Formula & Space group & System & Method & Remark & Result \\
\hline
2-atom Ir cluster on bare C54-TiSi2(001) & - & lowest energy found, reactions with the surface allowed & r²SCAN+rVV10 & this method missed its lab check; may include a change of the surface itself; it reacts with the surface, and a lower structure may well be missing; the thin slab distorts; the surface is metastable, as it has a lower form & binding energy per atom against isolated adatoms (positive if bound) -0.02 eV; energy per atom relative to the bulk metal -1.13 eV; binding energy per atom against free atoms (positive if bound) 8.71 eV \\
unsupported c-ZrO$_{2}$(111) film (P$\bar{4}$3m, 8 cation layers) & - & no adsorbates, symmetry imposed & r²SCAN+rVV10 & this method missed its lab check; keeps its phase only while its symmetry is held & change from the bulk in the spacing between cation layers 1 and 2 (counted from the face with the higher vacuum level) -1.6 %; change from the bulk in the spacing between cation layers 2 and 3 (counted from the face with the higher vacuum level) 0.1 %; change from the bulk in the spacing between cation layers 3 and 4 (counted from the face with the higher vacuum level) 0.0 %; change from the bulk in the spacing between cation layers 4 and 5 (counted from the face with the higher vacuum level) 0.0 %; change from the bulk in the spacing between cation layers 5 and 6 (counted from the face with the higher vacuum level) 0.0 %; change from the bulk in the spacing between cation layers 6 and 7 (counted from the face with the higher vacuum level) 0.1 % \\
otherwise clean 2×1-reconstructed Si(001) under an in-plane strain of −1.5% & - & reaction SiH2* → SiH* + H* (decomposition of an adsorbed fragment; the group's H moves to a surface Si atom that is two bonds from its site) bridging the two atoms of one dimer (Si and Si), 2.29 nm² surface cell & RPBE//r²SCAN+rVV10 & not checked against measurements; the path was followed in a higher electronic state & reaction energy 0.23 eV \\
a-In–Ga–Zn–O with cation ratio In:Ga:Zn = 1:2:1 & - & Ga atom (bonded to 4 O; 3.63 Å from the defect) at an O vacancy (charge 0; the missing O was bonded to 1 In, 2 Ga and 1 Zn; nearest metals In at 1.4 Å, Ga at 1.8 Å, Zn at 2.5 Å, Ga at 2.5 Å and Ga at 3.5 Å) & LAK on r²SCAN geometries & such values missed their lab check; a learned potential made the glass; the sign means little, as η is near 1 & quadrupole coupling C_Q of ⁷¹Ga 10.4 MHz \\
dissociative electron capture by gaseous TeO$_{2}$ to give TeO⁻ and atomic oxygen & - & - & B2GP-PLYP-D3(BJ)//ωB97X-D3(BJ) & not checked against measurements & thermochemical threshold energy at 0 K 2.24 eV \\
Ni(OH) + O⁻ channel of DEA to gaseous NiO(OH) & - & - & r²SCAN-D4//ωB97X-D3(BJ) & not checked against measurements & thermochemical threshold energy at 0 K 2.92 eV \\
cubic SiC (3C, F-43m) doped with 4.5×10²⁰ cm⁻³ Ge (0.926% of the C sites) & - & periodically repeated neutral dopants, lattice constants fixed at the undoped r2SCAN values, no SOC & TASK on r²SCAN geometries & not checked against measurements & band velocity relative to the undoped band's (corrected for the array's band folding, conduction band, at the level that one electron per dopant would reach) 1; spectral weight kept by the unfolded band (conduction band, at the level that one electron per dopant would reach) 96 %; share of the band on Ge (conduction band, at the level that one electron per dopant would reach) 1.0 %; share of the band on the replaced atom before doping (conduction band, at the level that one electron per dopant would reach) 0.3 % \\
beta-Ga$_{2}$O$_{3}$ (010) (clean surface) & - & C atom (in C5HF6O2; bonded to O and 2 C) of reacted hexafluoroacetylacetone (enol) (split into C5HF6O2 (on Ga and O) and H (on O)), at a coverage of 0.73/nm² & PBEsol ΔSCF on r²SCAN+rVV10 geometries & not checked against measurements; the surface is metastable, as it has a lower form; other products may be lower; less sure, as electrons probably drifted into a level that the hole pulls down & core-level C 1s binding-energy shift (relative to C bonded to O and 2 C in gaseous Hhfac, 1.31, 1.36 and 1.52 Å from its heavy neighbours) -0.99 eV \\
rupture of the Si–O bond of Si(OH)$_{3}$-OSi(OH)$_{3}$ (a molecular model of SiO$_{2}$) by F⁻-assisted water attack in aqueous medium & - & 3 additional explicit water molecules, 1 M etchant, associative mechanism & ωB97M-V/C-PCM//B3LYP-D4 & this method missed its lab check; the change with temperature is unreliable & log10 of the Eyring rate per bond in s⁻¹ (80 °C, 1 mol/L of etchant) 2.8 \\
α-quartz silicon(IV) oxide & - & substitutional As on the Si site paired with interstitial O, charge +1, atom: Si with 4 O at 1.60 to 1.69 Å, 3.1 Å from the defect & PBEsol ΔSCF on r²SCAN geometries & such values missed their lab check; the frozen core may make Si's shifts 10 to 20% too large & core-level Si 2p binding-energy shift (relative to the perfect crystal) 1.18 eV \\
BaRu$_{3}$Sn$_{6}$ & Cmcm, orthorhombic & unit cell chosen so that c < a < b & r²SCAN & - & lattice constant a 8.139 Å; lattice constant b 26.328 Å; lattice constant c 4.468 Å \\
molybdenum & - & substitutional Mn & GGA-PBEsol & this method missed its lab check & isotropic principal value of the elastic dipole (positive if it expands the crystal) -5.9 eV \\